DFT results

LuScTl2Se4 (P2/m) | DFT-PBEsol | energy of formation: -1.27 eV per atom